formula & symmetry & case & theory & remark & surface formation energy [J/m^2] \\
\hline
BaPtSb & P-6m2 & (11-20) surface, 6.8 Å film & DFT (PBEsol) & - & 0.9 \\
Pt2Mo-type VNi2 & - & (010)-oriented surface, 5.3-Å-thick slab & r2SCAN meta-GGA & doubtful: it includes the strain energy of another functional's geometry & 3.0 \\
alpha-LiFeO2-type LiInO2 & - & (100)-oriented surface, 8.7-Å-thick slab & r2SCAN meta-GGA & - & 0.9 \\
SnSi5C6 & P31m & (10-10) surface, 4.8 Å film & DFT-LDA & - & 3.0 \\